Formula & Space group & Case & Method & Remark & Result \\
\hline
Ba4AgAu3Sb4 & C2 & - & MS-PBEl & - & theoretical band gap 0.00 eV \\
W2GeSi3 & P4/mmm & - & HSE06 & - & volume 13.8 Å³ per atom \\
MgHg3S2Te2 & R3m, no. 160 & biaxially strained by +2% in the (0001) plane & vdW-DF2 & - & energy relative to the unstrained cell 4.664 meV/atom; mean in-plane stress, positive in tension 1.089 GPa \\
BaSbO3 & R-3, no. 148 & biaxially strained by -1.5% in the (11-20) plane & HISS+SOC & - & volume 14.7 Å³ per atom \\
AgCuZnSiSe4 & I-4, no. 82 & biaxially strained by -1% in the (100) plane & HSE06 & without LO-TO splitting & highest zone-center phonon frequency 416 cm⁻¹ \\
RbKCa2As2 & P4mm & - & PBEsol & - & elastic Debye temperature 195.8 K \\
InHf4N4 & I4/m, no. 87 & - & r²SCAN & - & formation energy -1.37 eV per atom \\
FeCo3S4 & I-42m, no. 121 & - & LDA & - & net magnetic moment 0.00 μB per atom \\